First-principles data

Task: estimate the GLLB-SC result for Ga8P7Sb [#8] (+1.5% uniaxial strain along [010]).
Answer: orientationally averaged effective hole mass (harmonic average) 0.237 m_0

Q: What does r2SCAN meta-GGA give for the aluminum indium oxide AlIn3O6 [#148] (R3 order with 12% unlike pairs) (remark: doubtful)?
A: The orientationally averaged effective hole mass (harmonic average) is 1.422 m_0.

Q: What does PBE+U give for the potassium silver chromium oxide K3AgCr2O8 [#164] (remark: doubtful)?
A: The orientationally averaged effective hole mass (harmonic average) is 5.387 m_0.

Q: What does DFT-LDA give for MoSeTe [#186] (at 8 GPa)?
A: The orientationally averaged effective hole mass (harmonic average) is 0.928 m_0.

Task: estimate the DFT (PBEsol) result for the yttrium scandium niobium oxide YScNb2O8 [#3] (+0.75% biaxial strain in the (001) plane) (remark: doubtful).
Answer: orientationally averaged effective hole mass (harmonic average) 3.040 m_0

Task: estimate the DFT (PBEsol) result for hafnium titanate [#11].
Answer: orientationally averaged effective hole mass (harmonic average) 1.784 m_0

Task: estimate the r2SCAN meta-GGA result for the barium lead hafnium oxide BaPbHf2O6 [#123] (-2.4% biaxial strain in the (001) plane).
Answer: orientationally averaged effective hole mass (harmonic average) 0.530 m_0, energy relative to the unstrained structure 21.54 meV atom⁻¹ and avg. in-plane stress (+ = tension) -10.56 GPa

Task: estimate the r2SCAN+rVV10 result for zinc-blende cadmium selenide [#216] (+2% biaxial strain in the (001) plane, other dimensions held).
Answer: orientationally averaged effective hole mass (harmonic average) 0.212 m_0, energy relative to the unstrained structure 7.473 meV atom⁻¹ and avg. in-plane stress (+ = tension) 2.080 GPa
As measured, unstrained CdSe (P63mc) has a hole mass of 0.6 m_e (density-of-states).

Task: estimate the r2SCAN meta-GGA result for ZnP4 [P21/c] (remark: doubtful: the gap is so narrow that the bands may be inverted).
Answer: orientationally averaged effective hole mass (harmonic average) 0.206 m_0

Task: estimate the DFT (PBEsol) result for the lithium zinc titanium hydride Li2ZnTiH8 [#2] (remark: doubtful).
Answer: orientationally averaged effective hole mass (harmonic average) 1.240 m_0

Task: estimate the r2SCAN meta-GGA result for perovskite calcium titanate [#62] (-1% biaxial strain in the (001) plane).
Answer: orientationally averaged effective hole mass (harmonic average) 0.756 m_0, energy relative to the unstrained structure 2.731 meV atom⁻¹ and avg. in-plane stress (+ = tension) -3.689 GPa

Task: estimate the rVV10 result for KO3Br [#160] (+3% shear strain between [0001] and [11-20]).
Answer: orientationally averaged effective hole mass (harmonic average) 1.394 m_0

Q: What does DFT (PBE) give for calcite (calcium carbonate) (+0.8% biaxial strain in the (0001) plane)?
A: The orientationally averaged effective hole mass (harmonic average) is 2.518 m_0.

Task: estimate the r2SCAN meta-GGA result for the lead bismuth titanium oxide PbBi2TiO6 [#25] (remark: doubtful).
Answer: orientationally averaged effective hole mass (harmonic average) 1.141 m_0

Q: What does DFT (PBE) give for the hafnium tungsten oxide HfWO5 [#107] (remark: doubtful)?
A: The orientationally averaged effective hole mass (harmonic average) is 1.547 m_0.

Task: estimate the DFT (PBE) result for the lanthanum yttrium niobium oxide LaYNb2O8 [#5] (+2.25% shear strain between [001] and [010]) (remark: doubtful).
Answer: orientationally averaged effective hole mass (harmonic average) 1.832 m_0

Task: estimate the DFT (PBE) result for HfSSe [#160] (-1% uniaxial strain along [1-100]) (remark: doubtful: the gap is so narrow that the bands may be inverted).
Answer: orientationally averaged effective hole mass (harmonic average) 0.319 m_0

Task: estimate the PW91 result for Cd4SeTe3 [#156] (+2% biaxial strain in the (0001) plane, other dimensions held).
Answer: orientationally averaged effective hole mass (harmonic average) 0.123 m_0

Q: What does DFT (PBE) give for fluorite-type lead fluoride (+2.4% biaxial strain in the (001) plane)?
A: The orientationally averaged effective hole mass (harmonic average) is 3.943 m_0, the energy relative to the unstrained structure is 6.499 meV atom⁻¹ and the avg. in-plane stress (+ = tension) is 2.491 GPa.

Q: What does DFT (PBE) give for the lithium tantalum niobium oxide Li2TaNbO6 [#5] (+1% uniaxial strain along [001])?
A: The orientationally averaged effective hole mass (harmonic average) is 1.532 m_0.

Task: estimate the LDA (VWN) result for Al2AsSb [#115].
Answer: orientationally averaged effective hole mass (harmonic average) 0.174 m_0

Q: What does DFT-LDA give for HfTiBr8 [P2] (remark: doubtful)?
A: The orientationally averaged effective hole mass (harmonic average) is 1.109 m_0.

Q: What does WC give for AlB2N3 [Imm2] (+2.25% shear strain between [010] and [001])?
A: The orientationally averaged effective hole mass (harmonic average) is 0.772 m_0, the energy relative to the unstrained structure is 3.290 meV atom⁻¹ and the shearing stress (τ) is 6.438 GPa.

Q: What does DFT (PBEsol) give for SnSiO4 [#14] (-1.2% biaxial strain in the (001) plane)?
A: The orientationally averaged effective hole mass (harmonic average) is 1.390 m_0, the energy relative to the unstrained structure is 4.015 meV atom⁻¹ and the avg. in-plane stress (+ = tension) is -5.137 GPa.